Computed values

RPBE//rev-vdW-DF2 gives adsorbed SiH$_2$CH$_3$ on the silicon-terminated (111) surface of C54-phase TiSi$_2$ already bearing 17.6 titanium adatoms per square nanometer (surface cell area 1.36 nm²) (remark: the same calculation in rev-vdW-DF2 missed its lab check on clean surfaces; the program warned about an electronic state; an adsorbed state may be short-lived) a reaction energy to form it from the gases CH$_4$, SiH$_4$ and H$_2$ of -1.05 eV and a weakening of adsorption relative to the clean surface (positive if weaker) of -1.39 eV. r2SCAN predicts that oxygen vacancy (V_O) in the vicinity of the SiO$_2$/Ge(001) interface (0.7 Å into the amorphous SiO2 from interface 2, at a site bonded to 1 Ge + 1 Si, Fermi level at the VBM of Ge, against O2 molecules) (remark: one site in one model; not checked against measurements) has a defect formation energy in charge state +2 of 6.50 eV, a defect formation energy in charge state +1 of 5.99 eV and a defect formation energy in charge state 0 of 4.19 eV. optB88-vdW//rev-vdW-DF2 predicts that CH3C(CH)(CH2)NH2 adsorbed on Pt(111) (remark: the same calculation in rev-vdW-DF2 missed its lab check) has a reaction energy to form it from the gases CH$_4$, NH$_3$ and H$_2$ of 2.75 eV. HSE06 predicts that a near-interface V_Si for HfO$_2$/SiO$_2$ on Si$_{0.75}$Ge$_{0.25}$(001) with the in-plane lattice constant of Si (3.1 Å into the Si0.75Ge0.25 from interface 4, the lower (001) face of Si0.75Ge0.25 against SiO2, at a site bonded to 2 Ge + 2 Si, Fermi level at the VBM of Si0.75Ge0.25, against Si) (remark: one site in one model; a nearby site is lower; a lower state of another sort isn't counted; not converged with the cell's size; not checked against measurements) has a defect formation energy in charge state +1 of 3.66 eV. optB88-vdW//rev-vdW-DF2 predicts that Al(CH$_2$CHCH$_2$)(N(CH$_3$)$_2$) adsorbate on the Al-terminated (10-11) surface of Ni$_2$Al$_3$ (remark: the same calculation in rev-vdW-DF2 missed its lab check) has a formation energy ΔE$_f$ with respect to solid aluminum and gaseous CH$_4$, NH$_3$ and H$_2$ of 2.02 eV. HISS predicts that H interstitial close to the Si(001)/Si$_2$N$_2$O interface (4.5 Å into the amorphous Si2N2O from interface 2, bonded to 1 N at charge +1, bonded to 1 N at charge -1, Fermi level at the VBM of Si, against H2 molecules) (remark: one site in one model; not checked against measurements) has a defect formation energy in charge state 0 of 2.72 eV. rev-vdW-DF2 predicts that adsorbed SiFCH$_3$ on the silicon-terminated (210) surface of HfSi (indexed with b < c < a) (remark: this method missed its lab check) has a ΔE$_f$ [CH$_4$(g)/SiH$_4$(g)/HF(g)/H$_2$(g) reference] of -1.64 eV. rev-vdW-DF2 gives NH$_2$ coadsorbed with acac on Ru(10-15) (acac preadsorbed at 1.8 nm⁻²) (1.69 nm² cell, acac: acetylacetonate) (remark: this method missed its lab check on clean surfaces) an E$_{form}$ using NH$_3$ gas and H$_2$ gas as references of -1.38 eV. rev-vdW-DF2 gives adsorbed NiN on Al-terminated NiAl(100) (remark: this method missed its lab check) a formation energy relative to Ni(s), NH$_3$(g) and H$_2$(g) of 0.12 eV. RPBE//rev-vdW-DF2 gives CH$_3$CHI on Me-amd-precovered Ir(111) (2.5 Me-amd/nm²) (1.61 nm² cell, Me-amd: N,N'-dimethylacetamidinate) (remark: the same calculation in rev-vdW-DF2 missed its lab check on clean surfaces) a reaction energy to form it from the gases CH$_4$, HI and H$_2$ of 2.86 eV. rev-vdW-DF2 predicts that COOH adsorbed on (CH$_3$)$_3$CN-precovered Mo(110) with 1.7 (CH$_3$)$_3$CN per nm² (surface cell area 1.75 nm²) (remark: this method missed its lab check on clean surfaces) has a reaction energy to form it from the gases H$_2$O, CH$_4$ and H$_2$ of 0.46 eV. HSE06 predicts that the H interstitial at Si$_3$N$_4$/polar GaN interfaces (interface 1: Ga-polar GaN (0001) vs. amorphous Si$_3$N$_4$, site 2.7 Å inside the Si$_3$N$_4$, bonded to 1 N when charged +2, to 1 Si when charged -1, Fermi level at the GaN valence-band top, with respect to H$_2$ molecules) (remark: one site in one model; its depth differs with its charge; not checked against measurements) has a defect formation energy in charge state -1 of 3.32 eV. rev-vdW-DF2 predicts that Zr(cyclo[C(CH2)CHCHCHCH])(MeCp) adsorbed on Si-terminated ZrSi2(021) (axes c < a < b) (remark: this method missed its lab check) has a formation energy relative to Zr(s), CH$_4$(g) and H$_2$(g) of 9.10 eV. HSE06 gives the H interstitial at SiO$_2$/polar Al$_{0.25}$Ga$_{0.75}$N interfaces (interface 2: N-polar Al$_{0.25}$Ga$_{0.75}$N (000-1) vs. amorphous SiO$_2$, site 2.4 Å inside the SiO$_2$, bonded to 1 O when charged +1, to 1 Ga when charged -1, Fermi level at the Al$_{0.25}$Ga$_{0.75}$N valence-band top, with respect to H$_2$ molecules) (remark: one site in one model; its depth differs with its charge; not checked against measurements) a defect formation energy in charge state -1 of 3.65 eV. r2SCAN+rVV10//rev-vdW-DF2 predicts that H adatom on Rh(211) already carrying 7.5 C atoms/nm² (surface cell area 1.07 nm²) (remark: the same calculation in rev-vdW-DF2 missed its lab check on clean surfaces; the surface itself rearranges; the search may have missed a lower arrangement of the layer; may include a further rebuilding of the surface; the slab's lower magnetic state isn't used) has an E$_f$ [reference species: H$_2$(g)] of -0.73 eV and a weakening of adsorption relative to the clean surface (positive if weaker) of -0.06 eV. HSE06 predicts that interstitial O near the a-SiO$_2$/a-InGaZnO$_4$ interface (4.7 Å into the amorphous InGaZnO4 from interface 1, bonded to 1 In + 1 O + 1 Zn at charge +2, bonded to 1 Ga + 1 In + 1 Zn at charge -2, Fermi level at the VBM of amorphous InGaZnO4, against O2 molecules) (remark: one site in one model; not checked against measurements) has a defect formation energy in charge state 0 of 1.07 eV. r2SCAN gives interstitial H near the interface of SiO2 on relaxed Si0.25Ge0.75(001) (0.4 Å into the Si0.25Ge0.75 from interface 1, bonded to 2 Si at charge +1, bonded to 1 Si at charge -1, Fermi level at the VBM of Si0.25Ge0.75, against H2 molecules) (remark: one site in one model; its rebonding leaves an atom further out short of a bond; not checked against measurements) a defect formation energy in charge state -1 of 1.39 eV. HSE06 predicts that interstitial H near the interface of Al2O3 on As-terminated GaAs(001) (2.4 Å into the GaAs from interface 2, the lower As-terminated (001) face of GaAs against Al2O3, bonded to 1 As at charge +1, bonded to 1 Ga at charge -1, Fermi level at the VBM of GaAs, against H2 molecules) (remark: one site in one model; its depth differs with its charge; not checked against measurements) has a defect formation energy in charge state +1 of -0.24 eV and a defect formation energy in charge state -1 of 1.92 eV. HISS predicts that O interstitial close to the Si(001)/Si$_4$O$_5$N$_2$ interface (1.4 Å into the Si from interface 1, bonded to 2 Si at charge 0, Fermi level at the VBM of Si, against O2 molecules) (remark: one site in one model; the defect moves or rebonds away from this site; not checked against measurements) has a defect formation energy in charge state 0 of -4.39 eV. r2SCAN gives an interface-adjacent O interstitial in the HfO$_2$/GaN(0001) heterostructure (3.3 Å into the GaN from interface 1, the Ga face, (0001), of GaN against HfO2, bonded to 4 Ga at charge +2, bonded to 2 Ga + 1 N at charge 0, Fermi level at the VBM of GaN, against O2 molecules) (remark: one site in one model; not checked against measurements) a defect formation energy in charge state 0 of 1.61 eV. r2SCAN predicts that Al_Zn near the a-Al$_2$O$_3$/a-InGaZn$_4$O$_7$ interface (1.5 Å into the amorphous InGaZn4O7 from interface 2, at a site bonded to 4 O, Fermi level at the VBM of amorphous InGaZn4O7, against fcc Al and hcp Zn) (remark: one site in one model; not checked against measurements) has a defect formation energy in charge state +1 of -4.43 eV. r2SCAN predicts that C_Si near the interface of SiO$_2$ with the polar (0001) and (000-1) faces of 4H-SiC (1.7 Å into the amorphous SiO2 from interface 1, the Si face, (0001), of 4H-SiC against SiO2, at a site bonded to 4 O, Fermi level at the VBM of 4H-SiC, against graphite and Si) (remark: one site in one model; not checked against measurements) has a defect formation energy in charge state 0 of 6.14 eV. r2SCAN predicts that an As vacancy near the interface of pseudomorphic Al0.25Ga0.75As on GaAs(001) (5.0 Å into the Al0.25Ga0.75As from interface 1, at a site bonded to 1 Al + 3 Ga, Fermi level at the VBM of GaAs, against grey As) (remark: one site in one model; includes a wider rearrangement of the stack; not checked against measurements) has a defect formation energy in charge state 0 of 3.82 eV and a defect formation energy in charge state -1 of 4.25 eV. rev-vdW-DF2 predicts that cyclo-C(CH$_2$CH$_3$)(Si)CHCHCHCH adsorbed on the Co/Si-terminated CoSi$_2$(110) surface (remark: this method missed its lab check) has a reaction energy to form it from the gases CH$_4$, SiH$_4$ and H$_2$ of 5.83 eV. RPBE//rev-vdW-DF2 predicts that the Ti(CH$_3$) adsorbate on the Si/Ti-terminated Ti$_5$Si$_3$(0001) facet (remark: the same calculation in rev-vdW-DF2 missed its lab check; the program warned about an electronic state) has a formation energy relative to Ti(s), CH$_4$(g) and H$_2$(g) of 0.20 eV. HSE06 predicts that the Hf_Si defect near the orthorhombic Hf$_{0.5}$Zr$_{0.5}$O$_2$(100)/amorphous SiO$_2$ interface (1.0 Å into the amorphous SiO2 from interface 2, at a site bonded to 5 O, Fermi level at the VBM of orthorhombic Hf0.5Zr0.5O2, against hcp Hf and Si) (remark: one site in one model; a hybrid's energy for a metal is a doubtful reference; not checked against measurements) has a defect formation energy in charge state +2 of -5.25 eV, a defect formation energy in charge state +1 of -3.12 eV and a defect formation energy in charge state 0 of -1.84 eV. HISS gives a C vacancy near the interface of Al$_2$O$_3$ on the (0001) face of 4H-SiC (1.4 Å into the 4H-SiC from interface 1, the Si face, (0001), of 4H-SiC against Al2O3, at a site bonded to 4 Si, Fermi level at the VBM of 4H-SiC, against graphite) (remark: one site in one model; not checked against measurements) a defect formation energy in charge state 0 of 4.93 eV, a defect formation energy in charge state -1 of 8.51 eV and a defect formation energy in charge state -2 of 11.61 eV. HISS predicts that oxygen vacancy near the a-La$_2$O$_3$/a-HfO$_2$ interface (z = 5.4 Å into a-HfO$_2$ (z = 0 at interface 1), bonding neighbors: 3 Hf, E$_F$ = 0 at the a-La$_2$O$_3$ VBM, O$_2$ molecules as chemical potential reference) (remark: one site in one model; not converged with the cell's size; a lower structure may be missing; not checked against measurements) has a defect formation energy in charge state +2 of -2.45 eV. HISS predicts that interstitial H near the monoclinic ZrO$_2$(001)/amorphous SiO$_2$ interface (depth 0.4 Å in amorphous SiO$_2$ measured from interface 1, 1 O bonds in the +1 charge state, 2 Zr bonds in the -1 charge state, E$_F$ at VBM(m-ZrO$_2$), chemical potential from isolated H$_2$) (remark: one site in one model; the H stays a proton, with its electrons on the stack's own atoms; not checked against measurements) has a defect formation energy in charge state 0 of 1.29 eV. HSE06 gives V_Si near the SiO$_2$/Si$_{0.75}$Ge$_{0.25}$(001) interface (Si$_{0.75}$Ge$_{0.25}$ pseudomorphic to Si) (depth 2.2 Å in Si$_{0.75}$Ge$_{0.25}$ from interface 1, site bonded to 1 Ge and 3 Si, E$_F$ at VBM of Si$_{0.75}$Ge$_{0.25}$, relative to Si) (remark: one site in one model; not checked against measurements) a defect formation energy in charge state -2 of 3.71 eV. HISS predicts that N on O's site in amorphous Ga-Zn oxide (Ga:Zn = 1:1) (mean over sites, Fermi level at the conduction band minimum, against ½N2 and ½O2) (remark: a learned potential made the glass; not checked against measurements, and a related check on crystals missed; a single hole may be bound too weakly) has a formation energy in charge state 0 of 4.71 eV. rev-vdW-DF2 predicts that SiH$_3$SiHSiH$_3$ on silicon-terminated tetragonal WSi$_2$(112) with a pre-existing CH$_3$ coverage of 4.8 per nm² (surface cell area 1.24 nm²) (remark: this method missed its lab check on clean surfaces; the layer rearranges into a higher form than its reference, and a lower one may exist) has an E$_{form}$ using SiH$_4$ gas and H$_2$ gas as references of 0.22 eV and a weakening of adsorption relative to the clean surface (positive if weaker) of 1.35 eV.